| crystal | case | theory | remark | CN_eff (cation layer 7 from the higher-E_vac side) | CN_eff (cation layer 8 from the higher-E_vac side) |
|---|---|---|---|---|---|
| a free-standing (112) film of 8 cation layers cut from tetragonal (P42/nmc) Hf0.5Zr0.5O2 | indexed on a 3.6 × 3.6 × 5.2 Å cell, Hf and Zr in alternate planes, with 1 × (O replaced by 2 F) on each face per 37 Å² cell | r²SCAN+rVV10 | not checked against measurements; it may have no barrier to the lower form; only metastable | 6.1 | 5.6 |